Simulation summary

With RPBE, we obtain for diffusion of the Si vacancy along the (011) twin boundary in C54 TiSi2 (in the a<b<c setting) (remark: not checked against measurements) a segregation energy from the same defect in bulk TiSi2 (negative if bound) of -0.36 eV.